Simulation summary

We ran scalar-relativistic MP2 on an isolated pair of neutral O and Ga atoms (lowest electronic state found, relative to the separate atoms) (remark: not checked against measurements) and found that its interaction energy at a separation of 0.125 Å is 11731.7 eV, its interaction energy at a separation of 0.15 Å is 8437.7 eV, its interaction energy at a separation of 0.2 Å is 4790.9 eV, its interaction energy at a separation of 0.25 Å is 3012.5 eV, its interaction energy at a separation of 0.35 Å is 1391.1 eV and its interaction energy at a separation of 0.4 Å is 955.3 eV.

We ran scalar-relativistic CCSD(T) on an isolated S⁰–Ni⁰ atom pair (lowest electronic state found, relative to the separate atoms) (remark: not checked against measurements) and found that its interaction energy at a separation of 1.2 Å is 19.15 eV, its interaction energy at a separation of 1.3 Å is 10.52 eV, its interaction energy at a separation of 1.4 Å is 4.887 eV, its interaction energy at a separation of 1.5 Å is 1.260 eV and its interaction energy at a separation of 1.6 Å is -1.002 eV.

When an isolated Zn⁰–Cs⁰ atom pair (lowest electronic state found, relative to the separate atoms) is calculated with scalar-relativistic Hartree-Fock (remark: not checked against measurements), the interaction energy at a separation of 3.5 Å is 0.318 eV and the interaction energy at a separation of 3.75 Å is 0.190 eV.

When an isolated Sc⁰–Ir⁰ atom pair (lowest electronic state found, relative to the separate atoms) is calculated with scalar-relativistic CCSD(T) (remark: not checked against measurements), the interaction energy at a separation of 0.7 Å is 671.3 eV, the interaction energy at a separation of 0.8 Å is 386.0 eV and the interaction energy at a separation of 0.9 Å is 226.5 eV.